Calculated properties

Pca2_1 HfO2 (011) slab in vacuum (12 cation layers), polar axis c, with 3 H2O taken up on each face and 1 × (H⁺ taken off on the positive face and H⁺ added on the negative face) per 37 Å² cell; r2SCAN+rVV10 (remark: not checked against measurements); mean bond length in cation plane 7 from the P+ surface 2.131 Å; mean bond length in cation plane 8 from the P+ surface 2.131 Å; mean bond length in cation plane 9 from the P+ surface 2.130 Å; mean bond length in cation plane 10 from the P+ surface 2.131 Å; mean bond length in cation plane 11 from the P+ surface 2.130 Å; mean bond length in cation plane 12 from the P+ surface 2.109 Å